crystal; space group; case; functional; remark; result
rhombohedral Ag1 Al4 Ge2 Y1; R-3m, #166; (10-10) surface plane, thickness t = 6.1 Å; LDA; doubtful: it includes the strain energy of another functional's geometry; γ_surf 1.37 J/m2
triclinic ordered In0.625Ga0.375Te0.375Se0.625; P1, #1; neutral vacancy on the Se sublattice (site 1 of 5), 32-atom simulation cell; r2SCAN+D4; -; "theoretical maximum gap around the Fermi energy 0.649 eV; theoretical ε(lowest unoccupied) − ε(highest occupied) 0.649 eV"
orthorhombic As1 Ba1 Pt3; Cmcm, #63; (110) surface plane, thickness t = 10.9 Å; HSE12s; -; theoretical E_gap 0.00 eV
chalcopyrite Ga0.5Al0.5As; I-42d, #122; -; r2SCAN+D4; -; "theoretical maximum gap around the Fermi energy 1.796 eV; theoretical ε(lowest unoccupied) − ε(highest occupied) 1.796 eV"